Task: estimate the r2SCAN with spin–orbit coupling result for TeZn (P6_422) (remark: The undoped crystal's own electrons and holes change the coefficient by 10 μV/K or more up to 10¹⁸ per cm³ at 900 K, and the second set's often at heavier doping and lower temperature too. Those values hang on the gap, and on giving electrons and holes the same relaxation time. r2SCAN usually makes a gap too narrow. HSE06 gives these bands a gap of 1.28 eV).
Answer: intrinsic carrier concentration at 600 K 3.5e+15 cm^-3 and intrinsic carrier concentration at 900 K 1.4e+17 cm^-3

Task: estimate the r2SCAN result for AgCa2S4Sb (Fmm2).
Answer: maximum clamped-ion Pockels coefficient 1.47 pm/V